Calculated properties

Task: estimate the MACE-MPA-0 (machine-learned potential) result for ordered Cd0.75Zn0.25O [I4/mmm].
Answer: energy of formation -1.2 eV per atom

Task: estimate the PET-OMAD-S (machine-learned potential) result for As3Ga3InN [Cm].
Answer: energy of formation -0.1 eV per atom

Task: estimate the RPA@r2SCAN result for LiTaRuGe [F-43m].
Answer: energy of formation -0.4 eV per atom

Task: estimate the r2SCAN+SOC result for ordered In0.5Ga0.25Al0.25N [R3m].
Answer: energy of formation -0.5 eV per atom

As measured, AlCu3 (phase not stated) has a formation enthalpy of -16.8 kcal/mol, or -0.182 eV/atom (298 K).
Task: estimate the PET-OMat-S (machine-learned potential) result for L12 AlCu3 [Pm-3m].
Answer: energy of formation -0.2 eV per atom

Task: estimate the HSE result for the calcium lanthanum silver arsenide CaLaAg2As2 [P-3m1] (remark: doubtful: it includes the strain energy of another functional's geometry).
Answer: energy of formation -0.9 eV per atom

Q: What does rev-vdW-DF2 give for Ca4PdPtAu2P4 [Imm2] (remark: doubtful: it includes the strain energy of another functional's geometry)?
A: The energy of formation is -1.0 eV per atom.

Q: What does r²SCAN give for the cesium silver rhodium chloride CsAg2RhCl6 [R-3]?
A: The energy of formation is -1.1 eV per atom.

Q: What does optB88-vdW give for SrAuSF [P4/nmm]?
A: The energy of formation is -2.1 eV per atom.

Q: What does vdW-DF2 give for the strontium silver selenide SrAg2Se2 [P-3m1]?
A: The energy of formation is -0.9 eV per atom.

Task: estimate the r²SCAN result for TaIr intermetallic [P4/mmm].
Answer: energy of formation -0.6 eV per atom

Task: estimate the PET-OMat-S (machine-learned potential) result for Na2LiPSe4 [I-4].
Answer: energy of formation -0.8 eV per atom

Q: What does PET-OMat-S (machine-learned potential) give for Zr3CoAu5Al3 intermetallic [Imm2]?
A: The energy of formation is -0.6 eV per atom.

Q: What does GGA-PBEsol give for SbSeTe [C2/m]?
A: The energy of formation is -0.1 eV per atom.

Q: What does rev-vdW-DF2 give for WMoIrRu intermetallic [Pmmm] (remark: doubtful: it includes the strain energy of another functional's geometry)?
A: The energy of formation is -0.1 eV per atom.

Task: estimate the GGA-PBEsol result for the lithium vanadium selenide Li3VSe4 [P-43m].
Answer: energy of formation -0.9 eV per atom

Task: estimate the rVV10 result for Br3ClCsOV [P1].
Answer: energy of formation -1.7 eV per atom

Task: estimate the HSE result for GaSi2Ge [R3m] (remark: doubtful: it includes the strain energy of another functional's geometry).
Answer: energy of formation 0.4 eV per atom

Task: estimate the HSE result for WNbZrSnS8 [P-1].
Answer: energy of formation -0.9 eV per atom

Q: What does r²SCAN give for the iron indium silicide Fe6InSi [P4/mmm] (remark: doubtful: it relaxed to a cell whose proportions differ from the given one's by over 8%)?
A: The energy of formation is 0.0 eV per atom.

Q: What does PET-MAD-S 1.6 (machine-learned potential) give for ordered In0.5Ga0.25Al0.25P [Pmm2]?
A: The energy of formation is -0.5 eV per atom.

Q: What does DFT-LDA give for the barium scandium zirconium oxide Ba2ScZrO6 [Fm-3m]?
A: The energy of formation is -3.4 eV per atom.

Task: estimate the HSE result for ordered In0.4Al0.6P0.8Sb0.2 [R3m].
Answer: energy of formation -0.4 eV per atom

Task: estimate the SevenNet-l3i5 (machine-learned potential) result for SrAg5In intermetallic [I-4m2].
Answer: energy of formation -0.2 eV per atom

Task: estimate the r²SCAN result for ordered Cd0.5Hg0.5S [Pmc21].
Answer: energy of formation -0.5 eV per atom

Task: estimate the PET-OMAD-S (machine-learned potential) result for CLaSi2V2 [P4/mmm].
Answer: energy of formation -0.6 eV per atom

Q: What does DFT-LDA give for ordered Sn0.25Ge0.375Si0.375 [Cmm2] (remark: doubtful: it includes the strain energy of another functional's geometry)?
A: The energy of formation is 0.1 eV per atom.

Q: What does DFT-LDA give for SnGe6Pb [R3m]?
A: The energy of formation is 0.1 eV per atom.

Task: estimate the GGA-PBEsol result for the cesium lead zinc oxide Cs2PbZn2O4 [C2/m].
Answer: energy of formation -1.3 eV per atom

Task: estimate the r²SCAN result for the magnesium indium oxide Mg2In2O5 [R3m].
Answer: energy of formation -2.2 eV per atom

Q: What does r²SCAN give for ordered Hf0.5Ti0.5Te2 [I-4m2]?
A: The energy of formation is -0.7 eV per atom.

Task: estimate the PET-OMAD-S (machine-learned potential) result for Hg5S2Te4Zn [P3m1].
Answer: energy of formation -0.2 eV per atom